DFT results

We ran HSE on O-vacancy defect in an a-Ga-Zn-O film composition of Ga:Zn = 1:1 (atomic) (162-atom supercell, sample 1) (remark: a learned potential made the glass; not checked against measurements) and found that its percolation barrier for migration, referenced to the deepest site, charge +2 is 1.86 eV. We ran DD-PBE0 on O vacancy in a-Ga₂O₃ (180-atom supercell, sample 4) (remark: a learned potential made the glass; not checked against measurements; corrected for the glass's own relaxation; a lower path may be missing) and found that its percolation barrier for migration, referenced to the deepest site, charge +2 is 1.72 eV. When an O vacancy in amorphous In-Ga-Zn oxide (In:Ga:Zn = 3:1:1) (168-atom sample no. 5) is calculated with r²SCAN (remark: a learned potential made the glass; not checked against measurements; corrected for the glass's own relaxation), the percolation barrier for migration, referenced to the deepest site, charge +2 is 0.87 eV. When interstitial H in amorphous In-Ga-Zn oxide (In:Ga:Zn = 3:2:1) (174-atom sample no. 3) is calculated with HSE06 (relaxed in HSE06) (remark: a learned potential made the glass; the activation energy is too high, to judge by measurements), the percolation barrier for migration, referenced to the deepest site, charge +1 is 1.48 eV. When H interstitial in amorphous In-Ga-Zn-O (In:Ga:Zn = 5:1:6) (162-atom supercell, sample 4) is calculated with HISS (remark: a learned potential made the glass; the activation energy is too high, to judge by measurements), the percolation barrier for migration, referenced to the deepest site, charge +1 is 1.16 eV. We ran DD-PBE0 on interstitial H in amorphous In-Ga-Zn oxide (In:Ga:Zn = 3:1:2) (168-atom sample no. 7) (remark: a learned potential made the glass; the activation energy is too high, to judge by measurements) and found that its percolation barrier for migration, referenced to the deepest site, charge +1 is 1.46 eV. We ran r²SCAN on V_O in a-In-Ga-Zn-O (In:Ga:Zn = 1:1:2) (averaged over samples) (remark: a learned potential made the glass; not checked against measurements) and found that its percolation barrier for migration, referenced to the deepest site, charge +2 is 1.26 eV. We ran DD-PBE0 on H interstitial in amorphous In-Ga-Zn-O (In:Ga:Zn = 1:3:2) (168-atom supercell, sample 8) (remark: a learned potential made the glass; the activation energy is too high, to judge by measurements) and found that its percolation barrier for migration, referenced to the deepest site, charge +1 is 1.30 eV. When an O vacancy in amorphous In-Ga-Zn oxide (In:Ga:Zn = 2:1:3) (162-atom sample no. 5) is calculated with r²SCAN (remark: a learned potential made the glass; not checked against measurements), the percolation barrier for migration, referenced to the deepest site, charge +2 is 1.41 eV. We ran HSE06 (relaxed in HSE06) on interstitial H in amorphous InGaZnO4 of low density (4.75 g/cm³) (168-atom sample no. 1) (remark: a learned potential made the glass; the activation energy is too high, to judge by measurements) and found that its percolation barrier for migration, referenced to the deepest site, charge +1 is 1.20 eV. We ran DD-PBE0 on V_O in a-In-Ga-Zn-O (In:Ga:Zn = 1:2:1) (171-atom supercell, sample 1) (remark: a learned potential made the glass; not checked against measurements) and found that its percolation barrier for migration, referenced to the deepest site, charge +2 is 1.56 eV. We ran DD-PBE0 on interstitial H in amorphous In-Zn oxide (In:Zn = 1:2) (156-atom sample no. 3) (remark: a learned potential made the glass; the activation energy is too high, to judge by measurements) and found that its percolation barrier for migration, referenced to the deepest site, charge +1 is 1.49 eV. We ran HSE06 (relaxed in HSE06) on interstitial H in amorphous In-Ga oxide (In:Ga = 2:1) (180-atom sample no. 7) (remark: a learned potential made the glass; the activation energy is too high, to judge by measurements) and found that its percolation barrier for migration, referenced to the deepest site, charge +1 is 1.48 eV. We ran DD-PBE0 on H interstitial in amorphous In-Ga-Zn-O (In:Ga:Zn = 4:2:3) (168-atom supercell, sample 6) (remark: a learned potential made the glass; the activation energy is too high, to judge by measurements) and found that its percolation barrier for migration, referenced to the deepest site, charge +1 is 1.18 eV. When interstitial H in non-crystalline In-Ga oxide of metal ratio In:Ga = 3:1 (180-atom supercell, sample 1) is calculated with HSE (remark: a learned potential made the glass; the activation energy is too high, to judge by measurements), the percolation barrier for migration, referenced to the deepest site, charge +1 is 1.32 eV. We ran HISS on an O vacancy in amorphous In-Zn oxide (In:Zn = 2:1) (168-atom sample no. 5) (remark: a learned potential made the glass; not checked against measurements; corrected for the glass's own relaxation) and found that its percolation barrier for migration, referenced to the deepest site, charge +2 is 1.19 eV. When O-vacancy defect in an a-In-Zn-O film composition of In:Zn = 1:1 (atomic) (162-atom supercell, sample 7) is calculated with HISS (remark: a learned potential made the glass; not checked against measurements; corrected for the glass's own relaxation), the percolation barrier for migration, referenced to the deepest site, charge +2 is 1.58 eV. We ran r²SCAN on H interstitial in amorphous In-Ga-Zn-O (In:Ga:Zn = 2:3:1) (174-atom supercell, sample 3) (remark: a learned potential made the glass; the activation energy is too high, to judge by measurements) and found that its percolation barrier for migration, referenced to the deepest site, charge +1 is 1.19 eV. When interstitial H in amorphous In-Ga-Zn oxide (In:Ga:Zn = 1:4:1) (174-atom sample no. 2) is calculated with HSE (remark: a learned potential made the glass; the activation energy is too high, to judge by measurements), the percolation barrier for migration, referenced to the deepest site, charge +1 is 1.42 eV. When interstitial H in non-crystalline In-Zn oxide of metal ratio In:Zn = 1:5 (150-atom supercell, sample 5) is calculated with HISS (remark: a learned potential made the glass; the activation energy is too high, to judge by measurements), the percolation barrier for migration, referenced to the deepest site, charge +1 is 1.32 eV. When H interstitial in amorphous In-Ga-Zn-O (In:Ga:Zn = 1:3:6) (154-atom supercell, sample 5) is calculated with HSE (remark: a learned potential made the glass; the activation energy is too high, to judge by measurements), the percolation barrier for migration, referenced to the deepest site, charge +1 is 1.30 eV. When an O vacancy in amorphous Ga-Zn oxide (Ga:Zn = 2:1) (168-atom sample no. 3) is calculated with HSE (remark: a learned potential made the glass; not checked against measurements), the percolation barrier for migration, referenced to the deepest site, charge +2 is 1.82 eV. We ran HSE06 (relaxed in HSE06) on interstitial H in non-crystalline In-Ga oxide of metal ratio In:Ga = 1:1 (180-atom supercell, sample 8) (remark: a learned potential made the glass; the activation energy is too high, to judge by measurements) and found that its percolation barrier for migration, referenced to the deepest site, charge +1 is 1.60 eV. We ran HSE06 (relaxed in HSE06) on V_O in a-In-Ga-Zn-O (In:Ga:Zn = 2:1:1) (171-atom supercell, sample 2) (remark: a learned potential made the glass; not checked against measurements; corrected for the glass's own relaxation) and found that its percolation barrier for migration, referenced to the deepest site, charge +2 is 1.05 eV. We ran DD-PBE0 on H interstitial in amorphous In-Ga-Zn-O (In:Ga:Zn = 2:1:2) (161-atom supercell, sample 4) (remark: a learned potential made the glass; the activation energy is too high, to judge by measurements; corrected for the glass's own relaxation) and found that its percolation barrier for migration, referenced to the deepest site, charge +1 is 1.31 eV. We ran HISS on interstitial H in non-crystalline In-Ga oxide of metal ratio In:Ga = 1:5 (180-atom supercell, sample 4) (remark: a learned potential made the glass; the activation energy is too high, to judge by measurements) and found that its percolation barrier for migration, referenced to the deepest site, charge +1 is 1.54 eV. We ran DD-PBE0 on H interstitial in amorphous In-Ga-Zn-O (In:Ga:Zn = 5:1:3) (168-atom supercell, sample 5) (remark: a learned potential made the glass; the activation energy is too high, to judge by measurements) and found that its percolation barrier for migration, referenced to the deepest site, charge +1 is 1.68 eV. We ran HISS on an O vacancy in amorphous Ga-Zn oxide (Ga:Zn = 5:1) (174-atom sample no. 4) (remark: a learned potential made the glass; not checked against measurements) and found that its percolation barrier for migration, referenced to the deepest site, charge +2 is 1.46 eV. We ran DD-PBE0 on an O vacancy in amorphous In-Ga-Zn oxide (In:Ga:Zn = 10:1:1) (177-atom sample no. 3) (remark: a learned potential made the glass; not checked against measurements; corrected for the glass's own relaxation) and found that its percolation barrier for migration, referenced to the deepest site, charge +2 is 1.42 eV. When O-vacancy defect in an a-Ga-Zn-O film composition of Ga:Zn = 1:5 (atomic) (150-atom supercell, sample 5) is calculated with HSE06 (relaxed in HSE06) (remark: a learned potential made the glass; not checked against measurements), the percolation barrier for migration, referenced to the deepest site, charge +2 is 1.53 eV. When an O vacancy in amorphous In-Zn oxide (In:Zn = 1:3) (153-atom sample no. 2) is calculated with DD-PBE0 (remark: a learned potential made the glass; not checked against measurements), the percolation barrier for migration, referenced to the deepest site, charge +2 is 1.55 eV.